PBEsol+DMFT gives Rb4ZrTiP4 (space group I222) a maximum PM-phase persistent d-shell moment of 0.000 μ_B and a maximum short-time (τ = 0) d-shell moment of 1.525 μ_B.
PBEsol gives Te (space group Pm-3m) a lattice parameter a of 3.150 Å, a volumetric mass density of 6.779 g/cm³, a mean distance to the closest neighbouring atom of 3.150 Å, a min. Te–1NN distance of 3.150 Å and a maximum distance from Te to its first-shell neighbors of 3.150 Å. When Te (amorphous) is measured, the density is 6 g/cm³ (293 K).